Simulation summary

P21/c HfO2(10-1) on F-43m ZnTe(110)
functional: r2SCAN+rVV10
ideal work of separation: 0.76 J/m2
shortest distance across the interface: 1.85 Å
interface dipole: -0.91 eV

cubic V₃Sb(110) deposited on hexagonal PdTe(10-10)
functional: r2SCAN+rVV10
ideal work of separation: 4.01 J/m2
shortest distance across the interface: 2.53 Å
contact potential difference V_CPD: -1.11 eV

cubic BeSe(110) deposited on cubic RbGeI₃(110)
functional: r2SCAN+rVV10
ideal work of separation: 0.24 J/m2
shortest distance across the interface: 2.51 Å
interface dipole: 0.20 eV

Fm-3m HoS(100) on Pnma Ni2Si(001)
functional: r2SCAN+rVV10
ideal work of separation: 2.46 J/m2
shortest distance across the interface: 2.43 Å
contact potential difference V_CPD: -1.88 eV

β-W(110) deposited on bcc Na(110)
functional: r2SCAN+rVV10
ideal work of separation: 1.52 J/m2
shortest distance across the interface: 3.06 Å
contact potential difference V_CPD: 1.80 eV

ε-GaSe(0001) deposited on trigonal ZrSe₂(0001)
functional: r2SCAN+rVV10
ideal work of separation: 0.29 J/m2
shortest distance across the interface: 3.80 Å
interface dipole: -0.12 eV

monoclinic MoO₂(10-1) deposited on tetragonal AlGaAs₂(100) [zincblende (110)]
functional: r2SCAN+rVV10
remark: this method failed a lab check: work of separation
ideal work of separation: 1.03 J/m2

Cu(001) on ZrO2(110) (polar orthorhombic hafnia structure)
functional: r2SCAN+rVV10
remark: this method failed a lab check: a work of adhesion's change between two substrates
ideal work of separation: 1.51 J/m2
interfacial work of adhesion (bounded above by 2γ of the metal): 1.51 J/m2
contact angle: 105 °
measured: Cu on ZrO2: work of adhesion 0.65 J/m² (liquid metal)